DFT results

| formula | symmetry | method | result |
|---|---|---|---|
| Na3PO2S2 | Pbca | r²SCAN | average Bader charge of Na 0.88 e; average Bader charge of P 2.88 e; average Bader charge of O -1.59 e; average Bader charge of S -1.17 e |
| CaB<sub>4</sub>O<sub>6</sub>F<sub>2</sub> | P-1, triclinic | r²SCAN | average Bader charge of Ca 1.71 e; average Bader charge of B 2.45 e; average Bader charge of O -1.63 e; average Bader charge of F -0.86 e |
| MgGa2S4 | R-3m | r²SCAN+rVV10 | average Bader charge of Mg 1.70 e; average Bader charge of Ga 1.31 e; average Bader charge of S -1.08 e |
| Y<sub>2</sub>Zn<sub>3</sub>Ge | Fmmm, orthorhombic | r²SCAN | average Bader charge of Y 1.64 e; average Bader charge of Zn -0.65 e; average Bader charge of Ge -1.34 e |